DFT results

When Ta substituting for Zr in cubic CoZrF6 (Fm-3m) (1 in 4) is calculated with optB88-vdW, the density of states N(E) averaged over approximately E_F ± 0.4 eV is 0.480 states/eV per atom, the spin polarization near the Fermi level is -99.99 %, the total spin moment per cell is 11 μ_B and the largest local spin magnetic moment μ_spin is 2.595 μ_B. We ran optB88-vdW on a Nb_Ti center in TiMoS4 (No. 187) (sublattice concentration 1/4) and found that its density of states N(E) averaged over approximately E_F ± 0.4 eV is 0.297 states/eV per atom. When Au is calculated with optB88-vdW, the density of states N(E) averaged over approximately E_F ± 0.4 eV is 0.327 states/eV per atom, the Voigt–Reuss–Hill shear modulus is 18.47 GPa, the Young's modulus (Voigt–Reuss–Hill average) is 53.17 GPa, the elastic stiffness coefficient c11 is 159.4 GPa, the elastic stiffness coefficient c12 is 138.5 GPa and the elastic stiffness coefficient c44 is 27.05 GPa. In experiments on it, the shear modulus is 27 GPa (approximate value), the Young's modulus is 80 GPa, the C11 is 186 GPa (fcc, single crystal, 298 K), the C12 is 157 GPa (fcc, single crystal, 298 K) and the C44 is 42 GPa (fcc). When Tc2Al (No. 139) is calculated with AM05, the density of states N(E) averaged over approximately E_F ± 0.4 eV is 0.482 states/eV per atom. When TiCoNi2Si2 (No. 26) is calculated with r2SCAN (remark: doubtful: the average over energy may be far from the value at the Fermi level itself, and can even change the other way), the density of states N(E) averaged over approximately E_F ± 0.4 eV is 0.697 states/eV per atom. We ran r2SCAN on a neutral Mn-on-Ga antisite in MnGa4 (Im-3m) (30-atom cell) and found that its density of states N(E) averaged over approximately E_F ± 0.4 eV is 0.280 states/eV per atom, its spin polarization near the Fermi level is -15.61 %, its total spin moment per cell is 4.121 μ_B and its largest local spin magnetic moment μ_spin is 3.715 μ_B. We ran r2SCAN+D3(BJ)-ATM on pyrite-type IrO2 and found that its density of states N(E) averaged over approximately E_F ± 0.4 eV is 0.614 states/eV per atom. We ran PBE+D3(BJ) on a neutral Mo vacancy in MoTaS2Se2 (P3m1) (24-atom cell) and found that its density of states N(E) averaged over approximately E_F ± 0.4 eV is 0.553 states/eV per atom. We ran optB88-vdW on a P_N center (next to 4 Mo and 2 W) in W2MoN3 (No. 38) (+1% biaxial strain in the (001) plane ({10-10} of the parent hexagonal lattice), 6.67% P doping) and found that its density of states N(E) averaged over approximately E_F ± 0.4 eV is 0.512 states/eV per atom. We ran r2SCAN+D4 on a neutral Sb vacancy (site 2 of 2) in In2Ga4P3Sb3 (Pmm2) (24-atom cell) and found that its density of states N(E) averaged over approximately E_F ± 0.4 eV is 0.170 states/eV per atom. When Si5C3Sn2 (Cm) is calculated with SCAN, the density of states N(E) averaged over approximately E_F ± 0.4 eV is 0.178 states/eV per atom. We ran optB86b-vdW on a neutral Se-on-S antisite (next to 3 Nb) in WNbS2Se2 (P3m1) (24-atom cell) and found that its density of states N(E) averaged over approximately E_F ± 0.4 eV is 0.380 states/eV per atom. When a V_Se^0 center in Sn2S2SeTe (No. 156) (24-atom host supercell) is calculated with PBE+D3(BJ), the density of states N(E) averaged over approximately E_F ± 0.4 eV is 0.278 states/eV per atom. We ran PBE on a V_Cd^0 center in PbCdTe2 (No. 166) (28-atom host supercell) (remark: doubtful) and found that its density of states N(E) averaged over approximately E_F ± 0.4 eV is 0.322 states/eV per atom. We ran PBE on monoclinic Nb6C5 (No. 12) and found that its density of states N(E) averaged over approximately E_F ± 0.4 eV is 0.353 states/eV per atom. When a neutral Al vacancy in LiPtAl2 (Fm-3m) (32-atom cell) is calculated with r2SCAN, the density of states N(E) averaged over approximately E_F ± 0.4 eV is 0.269 states/eV per atom. When P substituting for C in GeSiCSn (R3m) (1 in 7) is calculated with PBEsol (remark: doubtful), the density of states N(E) averaged over approximately E_F ± 0.4 eV is 0.139 states/eV per atom. We ran TPSS on a S_i^0 center in RbCu4S3 (No. 123) (32-atom host supercell) (remark: doubtful) and found that its density of states N(E) averaged over approximately E_F ± 0.4 eV is 0.398 states/eV per atom. When TiPtSTe3 (Pm) is calculated with LDA, the density of states N(E) averaged over approximately E_F ± 0.4 eV is 0.293 states/eV per atom. We ran PBE on Ti2TaNbRu4 (No. 123) and found that its density of states N(E) averaged over approximately E_F ± 0.4 eV is 0.830 states/eV per atom. When an In_Ge center (next to 1 Ge and 3 Sn) in SnGeSi (No. 156) (sublattice concentration 1/8) is calculated with r2SCAN, the density of states N(E) averaged over approximately E_F ± 0.4 eV is 0.101 states/eV per atom. We ran LDA on Mg4P2Se (No. 123) and found that its density of states N(E) averaged over approximately E_F ± 0.4 eV is 0.392 states/eV per atom. When Ba2Ti6O13 (No. 12) is calculated with r2SCAN (remark: doubtful), the density of states N(E) averaged over approximately E_F ± 0.4 eV is 0.271 states/eV per atom. We ran optB88-vdW on HfZr5N6 (No. 187) and found that its density of states N(E) averaged over approximately E_F ± 0.4 eV is 0.284 states/eV per atom. We ran PBEsol+D3(BJ) on CuO (No. 131) and found that its density of states N(E) averaged over approximately E_F ± 0.4 eV is 0.568 states/eV per atom. We ran r2SCAN on a V_Mo^0 center (site 1 of 2) in TaWMo2N4 (No. 10) (32-atom host supercell) and found that its density of states N(E) averaged over approximately E_F ± 0.4 eV is 0.372 states/eV per atom. We ran PBEsol on a S_N center in Hf3CN2 (No. 164) (sublattice concentration 1/8) and found that its density of states N(E) averaged over approximately E_F ± 0.4 eV is 0.264 states/eV per atom. We ran rSCAN on NbMo (R-3m) and found that its density of states N(E) averaged over approximately E_F ± 0.4 eV is 0.634 states/eV per atom. We ran PBE on InGaBi2 (No. 160) and found that its density of states N(E) averaged over approximately E_F ± 0.4 eV is 0.129 states/eV per atom. We ran rev-vdW-DF2 on a V_Se^0 center (site 1 of 4) in NbW3Se8 (No. 25) (24-atom host supercell) and found that its density of states N(E) averaged over approximately E_F ± 0.4 eV is 0.397 states/eV per atom. We ran PBEsol on a P_C center in HfTiC (No. 160) (8.33% P doping, +0.5% biaxial strain in the (0001) plane) and found that its density of states N(E) averaged over approximately E_F ± 0.4 eV is 0.610 states/eV per atom. When Ni3CuAl4 (Cmmm) is calculated with LDA, the density of states N(E) averaged over approximately E_F ± 0.4 eV is 0.312 states/eV per atom.